Simulation summary

Calculations on NbCr3O8 in Pm with r2SCAN+rVV10 yield a density of states N(E) averaged over approximately EF ± 0.4 eV of 0.257 states/eV per atom, a degree of spin polarisation around EF of 100 % and a largest atomic spin magnetic moment of 2.134 Bohr magnetons.
Calculations on Li3Ag2F5 in Immm, No. 71 ((001) in-plane biaxial strain of -0.8%) with GGA-PBEsol yield an a-axis length of 2.850 Å, a unit cell dimension b of 4.363 Å, a length of lattice vector c of 16.67 Å, a calculated density of 5.313 g/cm3, an avg. NN distance rNN of 2.035 Å and a d_min(Ag–first shell) of 2.293 Å.
With rSCAN, we obtain for VW2MoS8 in P3m1 a net magnetic moment μ of 0.08 μB per atom.
With GGA-PBEsol, we obtain for RuRhCo2 in P3m1, No. 156 an a-axis length of 2.618 Å, a length of lattice vector c of 8.170 Å, a calculated density of 11.02 g/cm3, an avg. NN distance rNN of 2.483 Å, a d_min(Co–first shell) of 2.422 Å and a maximum distance from Co to its first-shell neighbors of 2.618 Å.